DFT results

formula, case, functional, distance from the C solute to the nearest Cu atom [Å], Bader charge of solute C [e], volume of the Voronoi polyhedron around the C solute [Å3]
solute C at the Σ9 (111)/(-1-15) asymmetric grain boundary ([1-10] tilt axis) in fcc copper, "most stable site, one solute atom per 1.00 nm²", r2SCAN, 1.98, -1.04, 7.3